When the Si_{Ga}-Si_{Ga} complex in gallium(III) phosphide (charge +1, spin 1/2, about C2v symmetry, nucleus: Ga with 4 P at 2.36 to 2.37 Å, 6.69 Å from the atom with the most spin, mean of 2 alike) is calculated with HSE06, the net spin on the atom (in its Voronoi cell) is 0.001 electrons and the net s spin on the atom (in its PAW sphere) is 0.001 electrons.